{"formula": "gas-phase dissociation CH2=CMeCOOMe⁻ → CH3C(CH2)CO⁻ + OCH3", "case": "parent molecule: methyl methacrylate", "xc": "ωB97M-V//ωB97X-D3(BJ)", "remark": "not checked against measurements; a ground state's spin is unsure; the ion is at best metastable", "dissociation energy (T = 0 K) [eV]": 3.51}
{"formula": "gas-phase dissociation Zr(NEtMe)2⁺ (rearranged) → Zr(NEtMe)⁺ (rearranged) + NEtMe", "xc": "ωB97M-V//ωB97X-D3(BJ)", "remark": "not checked against measurements", "dissociation energy (T = 0 K) [eV]": 4.38}
{"formula": "gas-phase dissociation WF6(SMe2)⁺ (in loosely held pieces) → WF6 + Me2S⁺", "xc": "ωB97M-V//ωB97X-D3(BJ)", "remark": "not checked against measurements", "dissociation energy (T = 0 K) [eV]": 0.24}
{"formula": "gas-phase dissociation MoCl4(OMe)⁺ → MoCl3(OMe)⁺ + Cl", "xc": "ωB97M-V//ωB97X-D3(BJ)", "remark": "not checked against measurements; far from the other functionals", "dissociation energy (T = 0 K) [eV]": 1.61}
{"formula": "CH2CN⁺ → N⁺ + CH2C in the gas phase", "case": "parent molecule: cyanomethyl radical", "xc": "ωB97M-V//ωB97X-D3(BJ)", "remark": "not checked against measurements", "dissociation energy (T = 0 K) [eV]": 10.69}
{"formula": "gas-phase dissociation Fe(CO)4(SMe2)⁻ (in loosely held pieces) → Fe(CO)4⁻ + Me2S", "xc": "ωB97M-V//ωB97X-D3(BJ)", "remark": "not checked against measurements; the double hybrid and the other functionals disagree", "dissociation energy (T = 0 K) [eV]": 0.27}
{"formula": "breakup of the free negative ion SiH2I⁻ into SiHI⁻ and H fragments", "xc": "ωB97M-V//ωB97X-D3(BJ)", "remark": "not checked against measurements", "dissociation energy (T = 0 K) [eV]": 3.25}
{"formula": "the gas-phase dissociation GeCl4(PMe3)⁺ (in loosely held pieces) → GeCl3(PMe3)⁺ + Cl", "xc": "ωB97M-V//ωB97X-D3(BJ)", "remark": "not checked against measurements", "dissociation energy (T = 0 K) [eV]": 1.54}